Simulation summary

| Formula | Symmetry | System | Theory | Remark | Result |
|---|---|---|---|---|---|
| NbN | P-6m2 | point defect Be_N | optB86b-vdW on r²SCAN geometries | not checked against measurements | defect formation energy of dissolved Be, chemical potentials set by bulk Be and N2 5.92 eV |
| Co atom inserted into amorphous Na2Si2O5 | - | charge +3, Fermi level at mid-gap, mean over cells' lowest sites | DD-PBE0 on r²SCAN geometries | not checked against measurements; a learned potential made the glass | solution energy (atomic Co reference) -1.45 eV |
| borosilicate glass with four B for every 15 Si, containing one interstitial La atom | - | charge 0, mean over cells' lowest sites | r²SCAN | not checked against measurements; the glass is a bond-switching model | insertion energy relative to bulk La 0.15 eV; solution energy (atomic La reference) -3.77 eV |
| NbAl3 | I4/mmm | point defect Os_Nb | RPBE on r²SCAN geometries | not checked against measurements | solution energy of Os relative to bulk Os and bulk Nb 1.32 eV |
| Ge atom inserted into amorphous AlN | - | charge +4, Fermi level at mid-gap, mean over cells' lowest sites | DD-PBE0 on r²SCAN geometries | not checked against measurements; a learned potential made the glass | solution energy (atomic Ge reference) 0.38 eV |
| Ni2Al3 | P-3m1 | point defect Re_Ni, rich limits set by the pure elements or spontaneous vacancies, ignoring other compounds | PBEsol on r²SCAN geometries | not checked against measurements | dissolution energy of Re from bulk Re (Ni-rich) 2.45 eV; dissolution energy of Re from bulk Re (Al-rich) 0.89 eV |
| Cu | Fm-3m | point defect Br_i, most stable site, Br next to 6 Cu, host Cu displaced off the lattice sites, Br taken from HBr with release of H2 | r²SCAN | not checked against measurements; the small cell strains the interstitial, raising its energy | heat of solution without zero-point correction 6.02 eV; solution energy E_sol including zero-point energy 6.03 eV |
| TaSi2 | P6222 | In on Si's site | RPBE on r²SCAN geometries | not checked against measurements | solution energy of In relative to bulk In and bulk Si 2.01 eV |
| ZrN | Fm-3m | interstitial P, most stable site, P takes a site of N and pushes that atom out, P next to 1 N, host N displaced off the lattice sites, P taken from PH3 with release of H2 | PBEsol on rescaled r²SCAN geometries | not checked against measurements | heat of solution without zero-point correction 5.77 eV; impurity solution energy after r2SCAN zero-point correction 5.63 eV |
| MoN | Pnma | V_Mo–C complex, C next to 1 N, host N displaced off the lattice sites, including the vacancy's formation, C taken from diamond, removed Mo referred to the pure element | r²SCAN+rVV10 on rescaled r²SCAN geometries | not checked against measurements; the defect's cell may have distorted, which slightly raises its energy | heat of solution without zero-point correction 3.70 eV |
| TaN | P-62m | point defect Br_i, most stable site, Br takes a site of N and pushes that atom out, Br next to 5 Ta and 4 N, host N displaced off the lattice sites, Br taken from HBr with release of H2 | r²SCAN | not checked against measurements; the small cell strains the interstitial, raising its energy | heat of solution without zero-point correction 9.63 eV; solution energy E_sol including zero-point energy 9.65 eV |
| Nb2N | P-31m | interstitial Rh | PBEsol on r²SCAN geometries | not checked against measurements; a lower, disordered structure isn't counted | heat of solution of Rh from bulk rhodium 5.37 eV |
| Al atom inserted into amorphous W36Si14N50 | - | relaxed from the largest voids, mean over sites | PBEsol on r²SCAN geometries | not checked against measurements; a learned potential made the glass; the glass settled further at some sites; an estimate, as the glass settled further at some sites | insertion energy relative to bulk Al -1.00 eV |
| Ti5Si3 | P6_3/mcm | point defect C_i, most stable site, C next to 6 Ti, C taken from diamond | PBEsol on rescaled r²SCAN geometries | not checked against measurements | heat of solution without zero-point correction -2.00 eV |
| Pd2Si | P-62m | point defect B_i, most stable site, B taken from B2H6 with release of H2 | r²SCAN+rVV10 on rescaled r²SCAN geometries | not checked against measurements | heat of solution without zero-point correction 1.03 eV; impurity solution energy after r2SCAN zero-point correction 0.68 eV |
| amorphous ZrSiO4 | - | one triplet O2 molecule, at one cell's lowest site, centred 2.75 Å from the nearest atom of the undisturbed glass, closest contact O to O 2.85 Å | rev-vdW-DF2 on r²SCAN+rVV10 geometries | not checked against measurements; a learned potential made the glass; the search can miss sites where the gas takes an electron or reacts | solution energy (relative to the free gas, negative if bound) -0.17 eV |
| Ti | P6_3/mmc | point defect Ir_Ti | r²SCAN | not checked against measurements | heat of solution of Ir from bulk iridium -1.30 eV |
| Ti2CN | I4_1/amd | point defect Na_Ti, an ordered alloy | optB86b-vdW on r²SCAN geometries | not checked against measurements | solution energy of Na relative to bulk Na and bulk Ti 4.95 eV |
| ZrSi2 | Cmcm | Mn on Si's site, the lowest of the inequivalent sites, rich limits set by the pure elements or spontaneous vacancies, ignoring other compounds | r²SCAN | not checked against measurements | dissolution energy of Mn from bulk Mn (Zr-rich) -0.17 eV; dissolution energy of Mn from bulk Mn (Si-rich) 0.62 eV |
| NiSi | Pnma | Rh on Ni's site | RPBE on r²SCAN geometries | not checked against measurements | solution energy of Rh relative to bulk Rh and bulk Ni -0.64 eV |
| TiAlN2 | I4_1/amd | point defect Os_i, an ordered alloy | RPBE on r²SCAN geometries | not checked against measurements | heat of solution of Os from bulk osmium 9.64 eV |
| Ti2AlN | P6_3/mmc | point defect Sn_Ti | RPBE on r²SCAN geometries | not checked against measurements | solution energy of Sn relative to bulk Sn and bulk Ti 3.76 eV |
| Y atom inserted into amorphous Ta40W35Si25 | - | relaxed from the largest voids, mean over sites | PBEsol on r²SCAN geometries | not checked against measurements; a learned potential made the glass | insertion energy relative to bulk Y 2.10 eV |
| interstitial Zr in a-SiCN:H with 39 at.% H | - | charge +2, Fermi level at mid-gap, mean over cells' lowest sites | r²SCAN+rVV10 on r²SCAN geometries | not checked against measurements; the glass is a bond-switching model | insertion energy relative to bulk Zr 1.90 eV; solution energy (atomic Zr reference) -4.05 eV |